Calculated properties

Task: estimate the r2SCAN-D4//ωB97X-D3(BJ) result for the gas-phase dissociation HfCl(NMe2)3 → Hf(NMe2)3 + Cl (remark: not checked against measurements).
Answer: bond dissociation energy at 0 K 5.64 eV

Task: estimate the r2SCAN-D4//ωB97X-D3(BJ) result for Ni(NH2)2(g) dissociating to Ni(NH2)(g) and NH2(g) (remark: not checked against measurements).
Answer: bond dissociation energy at 0 K 3.42 eV